Simulation summary

the hcp Ru (11$\bar{2}$3)[1$\bar{1}$00] symmetrical tilt grain boundary containing Al (sitting substitutionally on Ru positions, solute excess counted as 1.21 solute atoms per nm²) was studied in PBEsol + Landauer transport (remark: the same calculation in r2SCAN missed its lab check on pure metals' clean boundaries; may not be converged), where its change in specific resistance relative to the clean grain boundary equals -0.006 fΩ m², its RA equals 0.641 fΩ m², its average reflection probability R equals 52.6 % and its area-normalised Landauer conductance, G/A equals 0.8199 ×10¹⁵ S/m².

Within r2SCAN + Landauer transport, F at the Σ9 (114)[1-10] symmetric tilt grain boundary in bcc Mo (interstitial, 1.19 solute atoms per nm²) (remark: this method missed its lab check on pure metals' clean boundaries) is found to have a change in specific resistance relative to the clean grain boundary of 0.059 fΩ m², a RA of 0.950 fΩ m², an average reflection probability R of 53.9 % and an area-normalised Landauer conductance, G/A of 0.5672 ×10¹⁵ S/m².

Mg at the Σ11 (113)[1$\bar{1}$0] symmetric tilt grain boundary in fcc Cu (sitting substitutionally on Cu positions, solute excess counted as 3.14 solute atoms per nm²) was studied in r2SCAN + Landauer transport (remark: this method missed its lab check on pure metals' clean boundaries; may not be converged), where its change in specific resistance relative to the clean grain boundary equals 0.0293 fΩ m², its RA equals 0.0943 fΩ m², its average reflection probability R equals 9.66 % and its area-normalised Landauer conductance, G/A equals 1.025 ×10¹⁵ S/m².